compound; system; method; remark; breaking Sc-Cl bond distance at the TS [angstrom]; magnitude of the TS imaginary frequency with the slab atoms held fixed [cm-1]; net adsorbate charge at the transition state from Bader analysis [e]; ΔZPE‡ (forward) [eV]
the reaction ScCl* → Sc* + Cl* on Al/Sc-terminated Al3Sc(111) precovered with 13.8 Al per nm²; 1.16 nm² cell; rev-vdW-DF2; -; 5.22; 22; 0.14; -0.01
the reaction ScCpCl* → Sc(Cp)* + Cl* on Sc/Si-terminated ScSi(010) (axes c < a < b); -; rev-vdW-DF2; the program warned about an electronic state; 3.87; 18; -0.46; 0.01